DFT results

Calculations on monoclinic CuHgCo2S4 in P2/m, no. 10 with RPA@r2SCAN yield an energy of mixing from HgCoS2 and CuCoS2 in the R-3m structure of 27.50 meV/atom.